Compound  Space group  Functional  Formation energy from the elements [eV per atom]
Cs2HgZnF6  #225  r2SCAN+rVV10  -2.6
TlY2F7  #11  DFT (PBE)  -3.6
K3NbO2(O2)2  #42  r2SCAN+rVV10  -1.9
Ba2SnTe4  #121  DFT (r2SCAN)  -1.2